At the PBEsol+D3 level, ordered CaCu2Si0.5Ge0.5 (P-3m1) shows a density of states within about 0.2 eV of the Fermi level of 0.357 states/eV per atom.

At the HSE06 level, a (100)-oriented surface of Cu2AlBSe4 (I-4) (8.1 Å thick film) (remark: doubtful: the cells may differ in a second way, such as a distortion that only some of them made, so their differences needn't come from the stated change) shows an ionization potential of 6.06 eV.

According to r²SCAN, a (110)-oriented surface of Zr2Ti2CrN5 (I4mm) (4.4 Å thick film) (remark: not the ground state) has a work function of 2.52 eV.

According to PET-OMAD-S (machine-learned potential), Au2Ag3 (Fdd2) has a volume of 16.9 Å³ per atom.

At the BEEF-vdW level, a neutral Ta-on-Pt antisite (site 1 of 2) in TaMoCo4Pt2 (Amm2) (32-atom cell, from the pure elements) (remark: doubtful: it includes the strain energy of another functional's geometry) shows a formation energy of 1.39 eV.

At the PBEsol level, a lead-on-indium substitution in ordered In0.25Ga0.5Al0.25P (P3m1) (1/4 substitution) shows a theoretical widest gap near the Fermi level of 0.345 eV and a theoretical gap between filled and empty levels of 0.000 eV.

According to PBEsol, a (100)-oriented surface of LaIrRhAs2 (P4/nmm) (6.5 Å thick film) has a density of states within about 0.2 eV of the Fermi level of 0.749 states/eV per atom.

According to PBEsol, NiPdPt6Ge4 (Pm) (remark: doubtful: it relaxed to a cell whose proportions differ from the given one's by over 8%) has a density of states within about 0.4 eV of the Fermi level of 0.335 states/eV per atom, a shear modulus (Hill average) of 40.07 GPa, a Young's modulus (Hill average) of 112.3 GPa, a highest zone-centre vibration of the computed cell of 277.9 cm⁻¹, an energy of mixing from PdPt3Ge2 and NiPt3Ge2 in the Pmc21 structure of 3.275 meV/atom and a Poisson's ratio (Hill average) of 0.401.

At the PBEsol level, Ba2CaAg2S4 (C2/m) shows a volume of 23.5 Å³ per atom.

At the r²SCAN level, an aluminum-on-magnesium substitution in MgPd4In3 (I4/mmm) (1/4 substitution) shows a lattice constant a of 4.559 Å, a lattice constant c of 13.05 Å, a mean distance from the doped site to its 8 nearest neighbours of 2.689 Å and a change in volume per atom of -0.437 %.

According to PBEsol, a (010)-oriented surface of PdSeI2 (P-1) (6.3 Å thick film) has a surface energy of 0.40 J/m².

At the PBEsol level, a vanadium-on-niobium substitution (next to 2 Cu and 12 Nb) in Nb3Cu2 (I4/mmm) (1/15 substitution) shows a density of states within about 0.4 eV of the Fermi level of 0.631 states/eV per atom.

According to PET-OMat-S (machine-learned potential), Cs2TlAs (P21/m) has a lowest optical phonon at the zone centre (negative if imaginary) of 28.84 cm⁻¹.

According to MACE-MPA-0 (machine-learned potential), ordered Cd0.25Zn0.75S0.25Te0.75 (Amm2) has a shear modulus (Hill average) of 19.83 GPa, a Young's modulus (Hill average) of 52.13 GPa, a highest zone-centre vibration of the computed cell of 242.6 cm⁻¹, a Poisson's ratio (Hill average) of 0.315, a longitudinal speed of sound in a polycrystal of 3.750 km/s and a transverse speed of sound in a polycrystal of 1.950 km/s.

According to rVV10, the neutral sulfur vacancy (site 3 of 8) in WMo2SnS8 (P3m1) (36-site supercell) (remark: doubtful: the cells may differ in a second way, such as a distortion that only some of them made, so their differences needn't come from the stated change) has a mean outward shift of the defect site's first shell of neighbours of -0.132 Å and a largest shift of a host atom of 1.877 Å.

At the HSE06 level, a (110)-oriented surface of TiRu3RhAl3 (P4mm) (8.5 Å thick film) shows a theoretical band gap of 0.00 eV.

According to HSE06, a lead-on-indium substitution in LaInPo2 (Amm2) (1/6 substitution) has a theoretical widest gap near the Fermi level of 0.293 eV and a theoretical gap between filled and empty levels of 0.000 eV.

According to LDA, Cs2AlH5 (P4/mmm) has a bulk modulus of 24 GPa.

According to r²SCAN, a vanadium-on-titanium substitution in K2CdTiO4 (I-4) (1/4 substitution) has a substitution energy of 2.25 eV.

According to Hartree-Fock, the neutral calcium self-interstitial in RbCaVCl6 (P312) (27-site supercell) has a net spin moment of the cell of 8 μB and a largest spin moment on one atom of 2.495 μB.

According to r²SCAN, a (11-20)-oriented surface of Co2PtTe6 (P-31m) (6.7 Å thick film) has a work function of 5.08 eV.

At the PBEsol level, ScZnIn (P31m) shows a density of states within about 0.4 eV of the Fermi level of 0.637 states/eV per atom.

At the r²SCAN+D3(BJ) level, a neutral Ag vacancy (site 9 of 9) in Ag9BS6 (P1) (32-atom cell, from the pure elements) shows a formation energy of 0.52 eV.

At the PBEsol level, a (110)-oriented surface of PdTl2Cl6 (Fm-3m) (13.7 Å thick film) shows a theoretical band gap of 0.95 eV.